Computed values

Tl2O2F (No. 12); r2SCAN+rVV10; theoretical band-gap energy 1.0 eV
Fe2NiB3 (No. 11); r²SCAN; theoretical band-gap energy 0.0 eV
RbCuH2 (Fd-3m); r²SCAN; theoretical band-gap energy 2.4 eV
NaPdAu (No. 74); r²SCAN; theoretical band-gap energy 0.0 eV
ScWB4 (No. 71); GGA-PBE; theoretical band-gap energy 0.0 eV
Y2O3 (No. 148); HSE; theoretical band-gap energy 5.7 eV [experiment: Y2O3 (Ia-3): band gap 5.5 eV]
Y2GeI2 (P-3m1); HSE; theoretical band-gap energy 0.5 eV
LuAgTe2 (No. 156); HSE; theoretical band-gap energy 1.8 eV